First-principles data

bixbyite indium sesquioxide, Co on the In site (CoIn), charge -1, spin 3/2, on the In site with 6 O at a mean 2.19 Å, about C2 symmetry, nucleus: In with 6 O at 2.16 to 2.21 Å, 3.78 Å from the atom with the most spin, mean of 2 alike | HSE06 (remark: rough, as it's sensitive to the k-mesh; the isotropic part lacks core polarization) | isotropic part of the ¹¹⁵In hyperfine interaction 8.12 MHz | axial hyperfine parameter b for indium-115 (with A∥ = a + 2b) 0.55 MHz